We ran PET-OMAD, harmonic, on a structure that the potential relaxed and DFT didn't on Ba₃V₂O₈ (space group R-3m) (remark: without LO-TO splitting) and found that its highest zone-center phonon frequency is 845 cm⁻¹.